DFT results

We ran r2SCAN on Y5ScCu4 in P4/mmm and found that its states at the Fermi level per eV per atom of its element (Y 4d) is 0.74, its states at the Fermi level per eV per atom of its element (Sc 3d) is 0.94 and its states at the Fermi level per eV per atom of its element (Cu 3d) is 0.084.

When Ag5Pd2 in C2/m is calculated with r2SCAN, the states at the Fermi level per eV per atom of its element (Pd 4d) is 0.24 and the states at the Fermi level per eV per atom of its element (Ag 4d) is 0.041.

We ran r2SCAN on InRh2Sc in Fm-3m and found that its states at the Fermi level per eV per atom of its element (Sc 3d) is 0.18, its states at the Fermi level per eV per atom of its element (Rh 4d) is 0.12, its states at the Fermi level per eV per atom of its element (In 5s) is 0.004 and its states at the Fermi level per eV per atom of its element (In 5p) is 0.18.

When LaPd2ScSn2 in P-3m1 is calculated with r2SCAN, the states at the Fermi level per eV per atom of its element (La 5d) is 0.56, the states at the Fermi level per eV per atom of its element (La 4f) is 0.067, the states at the Fermi level per eV per atom of its element (Sc 3d) is 0.38, the states at the Fermi level per eV per atom of its element (Pd 4d) is 0.17, the states at the Fermi level per eV per atom of its element (Sn 5s) is 0.011 and the states at the Fermi level per eV per atom of its element (Sn 5p) is 0.33.

We ran r2SCAN+rVV10 on BiCa2Sn in P4/mmm and found that its states at the Fermi level per eV per atom of its element (Ca 3d) is 0.20, its states at the Fermi level per eV per atom of its element (Sn 5s) is 0.035, its states at the Fermi level per eV per atom of its element (Sn 5p) is 0.66, its states at the Fermi level per eV per atom of its element (Bi 6s) is 0.032 and its states at the Fermi level per eV per atom of its element (Bi 6p) is 0.29.

We ran r2SCAN on AgAlLi2 in F-43m and found that its states at the Fermi level per eV per atom of its element (Ag 4d) is 0.065 and its states at the Fermi level per eV per atom of its element (Al 3p) is 0.83.

When Rh4Ga3Ge in P4/mmm is calculated with r2SCAN, the states at the Fermi level per eV per atom of its element (Rh 4d) is 0.43, the states at the Fermi level per eV per atom of its element (Ga 4s) is 0.089, the states at the Fermi level per eV per atom of its element (Ga 4p) is 0.13, the states at the Fermi level per eV per atom of its element (Ge 4s) is 0.10 and the states at the Fermi level per eV per atom of its element (Ge 4p) is 0.18.

We ran r2SCAN on Zr3P2 in Pnma and found that its states at the Fermi level per eV per atom of its element (Zr 4d) is 0.68 and its states at the Fermi level per eV per atom of its element (P 3p) is 0.079.

When Ni9SiTi2 in P4/mmm is calculated with r2SCAN, the states at the Fermi level per eV per atom of its element (Ti 3d) is 0.13, the states at the Fermi level per eV per atom of its element (Ni 3d) is 0.13 and the states at the Fermi level per eV per atom of its element (Si 3p) is 0.25.

We ran r2SCAN on LaNi3P2 in C2/m and found that its states at the Fermi level per eV per atom of its element (La 5d) is 0.60, its states at the Fermi level per eV per atom of its element (La 4f) is 0.098, its states at the Fermi level per eV per atom of its element (Ni 3d) is 0.90 and its states at the Fermi level per eV per atom of its element (P 3p) is 0.41.

We ran r2SCAN on La2Pd2GeBi in P-6m2 and found that its states at the Fermi level per eV per atom of its element (La 5d) is 0.51, its states at the Fermi level per eV per atom of its element (La 4f) is 0.075, its states at the Fermi level per eV per atom of its element (Pd 4d) is 0.33, its states at the Fermi level per eV per atom of its element (Ge 4s) is 0.008, its states at the Fermi level per eV per atom of its element (Ge 4p) is 1.06 and its states at the Fermi level per eV per atom of its element (Bi 6s) is 0.011.

When MgRh3Zr2 in P4/mmm is calculated with r2SCAN, the states at the Fermi level per eV per atom of its element (Zr 4d) is 0.53 and the states at the Fermi level per eV per atom of its element (Rh 4d) is 0.45.

When Ga3InSn3 in P63/m is calculated with r2SCAN, the states at the Fermi level per eV per atom of its element (In 5s) is 0.14, the states at the Fermi level per eV per atom of its element (In 5p) is 0.28, the states at the Fermi level per eV per atom of its element (Ga 4s) is 0.11, the states at the Fermi level per eV per atom of its element (Ga 4p) is 0.29, the states at the Fermi level per eV per atom of its element (Sn 5s) is 0.075 and the states at the Fermi level per eV per atom of its element (Sn 5p) is 0.47.

We ran r2SCAN on InPd2Zn2 in P4/mbm and found that its states at the Fermi level per eV per atom of its element (Pd 4d) is 0.23, its states at the Fermi level per eV per atom of its element (Zn 3d) is 0.005, its states at the Fermi level per eV per atom of its element (In 5s) is 0.093 and its states at the Fermi level per eV per atom of its element (In 5p) is 0.28.

We ran r2SCAN+U+rVV10 on Br12LiMn5 in C2/m and found that its states at the Fermi level per eV per atom of its element (Mn 3d) is 0.31 and its states at the Fermi level per eV per atom of its element (Br 4p) is 0.44.

We ran r2SCAN on Nb3S6Sr in P63/mcm and found that its states at the Fermi level per eV per atom of its element (Sr 4d) is 0.11, its states at the Fermi level per eV per atom of its element (Nb 4d) is 0.99 and its states at the Fermi level per eV per atom of its element (S 3p) is 0.096.

We ran r2SCAN on GaSi3Zr5 in P63/mcm and found that its states at the Fermi level per eV per atom of its element (Zr 4d) is 0.84, its states at the Fermi level per eV per atom of its element (Ga 4s) is 0.009, its states at the Fermi level per eV per atom of its element (Ga 4p) is 0.37 and its states at the Fermi level per eV per atom of its element (Si 3p) is 0.16.

When Ag5F2Se in Cm is calculated with r2SCAN, the states at the Fermi level per eV per atom of its element (Ag 4d) is 0.047, the states at the Fermi level per eV per atom of its element (Se 4p) is 0.45 and the states at the Fermi level per eV per atom of its element (F 2p) is 0.056.

When CrGaO6Rh in P42nm is calculated with r2SCAN, the states at the Fermi level per eV per atom of its element (Ga 4s) is 0.007, the states at the Fermi level per eV per atom of its element (Ga 4p) is 0.022, the states at the Fermi level per eV per atom of its element (Cr 3d) is 0.68, the states at the Fermi level per eV per atom of its element (Rh 4d) is 0.58 and the states at the Fermi level per eV per atom of its element (O 2p) is 0.19.

When Tb4Bi3 in I-43d is calculated with r2SCAN+rVV10, the states at the Fermi level per eV per atom of its element (Tb 5d) is 0.89, the states at the Fermi level per eV per atom of its element (Bi 6s) is 0.007 and the states at the Fermi level per eV per atom of its element (Bi 6p) is 0.079.

We ran r2SCAN on MnPd5Sc6 in Immm and found that its states at the Fermi level per eV per atom of its element (Sc 3d) is 0.64, its states at the Fermi level per eV per atom of its element (Mn 3d) is 0.56 and its states at the Fermi level per eV per atom of its element (Pd 4d) is 0.17.

When BHfNiRu2 in P4/mmm is calculated with r2SCAN, the states at the Fermi level per eV per atom of its element (Hf 5d) is 0.044, the states at the Fermi level per eV per atom of its element (Ni 3d) is 0.26, the states at the Fermi level per eV per atom of its element (Ru 4d) is 0.39 and the states at the Fermi level per eV per atom of its element (B 2p) is 0.031.

When Cu3Pd12Sn in P4/mmm is calculated with r2SCAN, the states at the Fermi level per eV per atom of its element (Pd 4d) is 1.16, the states at the Fermi level per eV per atom of its element (Cu 3d) is 0.22, the states at the Fermi level per eV per atom of its element (Sn 5s) is 0.16 and the states at the Fermi level per eV per atom of its element (Sn 5p) is 0.25.

We ran r2SCAN on Mn3S8Ta2 in Pbam and found that its states at the Fermi level per eV per atom of its element (Mn 3d) is 0.25, its states at the Fermi level per eV per atom of its element (Ta 5d) is 0.58 and its states at the Fermi level per eV per atom of its element (S 3p) is 0.069.